DFT results

Cs2MgGe (Cmcm)
functional: PBEsol
G_H: 5.29 GPa
VRH Young's modulus: 13.90 GPa
Poisson's ratio (Voigt–Reuss–Hill average): 0.314
polycrystalline longitudinal sound velocity: 2.295 km s⁻¹
polycrystalline transverse sound velocity: 1.196 km s⁻¹
Debye temperature from elastic constants: 115.8 K